Computed values

transition-state theory on HSE06-D3(BJ)//r2SCAN+rVV10 gives the reaction O-H* + MoCl5 → O-MoCl4* + HCl at a full inhibitor layer of CF3COOH (bound by CF3COOH + OH* → C2O2F3* + H2O; 3.4 per nm²) on amorphous SiO2 surface with an OH density of 4.1 nm⁻² (at a gas pressure of 10 Pa, in a 1.45 nm² simulation cell) (remark: not checked against measurements; a higher saddle may lie on the way; one patch of a glass that a learned potential made; the slab has a lower form; with estimated vibrations) a log10 of the net rate per site in s⁻¹, ignoring competing reactions (250 °C) of -20.7, a log10 of the net rate per site in s⁻¹, ignoring competing reactions (400 °C) of -16.2 and a log10 of the net rate per site in s⁻¹, ignoring competing reactions (550 °C) of -13.3. HSE06 on r2SCAN geometries predicts that an O atom (bonded to 3 In and 1 Ga; 2.72 Å from the defect) at interstitial H (charge -1; as a hydroxyl; nearest metals Zn at 2.5 Å, Ga at 2.6 Å, Ga at 2.6 Å, Zn at 2.7 Å and In at 3.0 Å) in non-crystalline InGaZnO4 (remark: such values missed their lab check; a learned potential made the glass; it may ionize in a larger cell; metals trap two of the electrons, and in HSE06 such forms are almost never as stable as charge +1; includes a lasting rearrangement of the glass) has a quadrupole coupling C_Q of ¹⁷O of 1.66 MHz. r²SCAN predicts that Ca on Ru's site at the top of the slip by 1/3[-12-10] on (10-10) in ruthenium (P63/mmc, hexagonal) (remark: not checked against measurements) has a segregation energy (on the site nearest the fault plane, negative if bound) of -1.279 eV.